Computed values

formula & space group & case & theory & remark & result \\
\hline
MgZn2Se3 & Cmc21 & - & r2SCAN+D3(BJ) & - & effective mass of electrons 0.16 m_e \\
Ag$_2$CuAl & Pmmm & - & AM05 & - & V/N 14.9 Å³ per atom \\
Sc$_2$IrAg & P4/mmm & - & DFT-PBEsol & - & lowest optical phonon frequency at Γ (imaginary shown as negative) 49.99 cm-1 \\
MgZn$_2$SeTe$_2$ & Imm2 & +4.5% [100]/[010] shear strain & DFT-PBEsol & without LO-TO splitting & highest Γ-point phonon frequency 271 cm-1 \\
Ga$_5$PAs$_3$Sb & Imm2 & lattice parameters set to Al$_5$PAs$_3$Sb values & HSEsol & - & theoretical smallest valence-to-conduction band gap at the same k-point 1.001 eV \\
Cu3AuF8 & C2/m & - & rVV10 & not the ground state & V/N 13.0 Å³ per atom \\
Lu$_2$TaBiO$_8$ & C2 & - & DFT-r2SCAN & - & low-frequency dielectric constant 23.5 \\
Ni3In & I4/mmm & - & DFT-r2SCAN & - & mass per unit volume 9.586 g/cm3; mean nearest-neighbour (NN) spacing 2.581 Å; unit-cell parameter a 3.794 Å; c-axis lattice parameter 7.000 Å; mean distance d$_{avg}$ of the 12 nearest atoms from the Ni site 2.615 Å \\
CsCl-type ruthenium monoaluminide & - & +0.75% biaxial strain parallel to (110) & vdW-DF3-opt2 & - & lowest optical phonon frequency at Γ (imaginary shown as negative) 298.2 cm-1 \\
Sr2Pd & I4/mcm & - & DFT-PBEsol & - & single-crystal elastic constant C33 42.15 GPa; single-crystal elastic constant C44 10.06 GPa; free-carrier plasma energy averaged over all directions 2.666 eV; unscreened plasma energy in the basal plane 2.593 eV; c-axis Drude plasma frequency 2.805 eV; directionally averaged resistivity–mean free path product 29.25 10⁻¹⁶ Ω m² \\
SrMgZn2 & R3m & - & DFT-r2SCAN & - & ρλ figure of merit for c-axis transport 23.09 10⁻¹⁶ Ω m² \\
MgThN2 & Pmmn & - & TASK & - & theoretical energy gap 2.23 eV \\
MoRh$_2$Cu & I4/mmm & - & optB86b-vdW & - & formation energy per atom -0.12 eV per atom \\
TiTaMo2 & F-43m & - & BEEF-vdW & - & V/N 16.5 Å³ per atom \\
ThSiSe & I4/mmm & +1.5% [110]/[001] shear strain & DFT-r2SCAN & without LO-TO splitting & highest Γ-point phonon frequency 313 cm-1 \\
TiPd$_2$Sn & I4/mmm & - & DFT-r2SCAN & - & lowest optical phonon frequency at Γ (imaginary shown as negative) 104.1 cm-1 \\